{"compound": "vacuum-separated HfO2 (-111) slab containing 6 cation layers and constructed from the monoclinic structure (space group P21/c)", "system": "bare, doped with 1 Zr for Hf per 44 Å² cell, dopants in the outermost cation layer", "method": "r2SCAN+rVV10", "remark": "not checked against measurements", "site-averaged zirconium effective coordination number": 5.2, "mean Zr bond distance [Å]": 2.101, "average Bader charge of Zr [e]": 2.64, "mean bond-vector change far from the dopant atoms [Å]": 0.00}